Calculated properties

When a P substitutional on O in m-HfO2 (-1 charge state, on the oxygen site with 3 hafnium neighbors between 2.04 and 2.14 Å) is calculated with r2SCAN meta-GGA, the Bader charge of Hf (mean over 2 atoms 2.4 Å from the defect's centre) is 2.45 e, the Bader charge of Hf (one atom 2.6 Å from the defect's centre) is 2.51 e, the Bader charge of O (one atom 2.7 Å from the defect's centre) is -1.30 e, the Bader charge of O (mean over 3 atoms 2.8 Å from the defect's centre) is -1.33 e, the Bader charge of Hf (one atom 2.9 Å from the defect's centre) is 2.60 e and the Bader charge of O (mean over 2 atoms 2.9 Å from the defect's centre) is -1.35 e.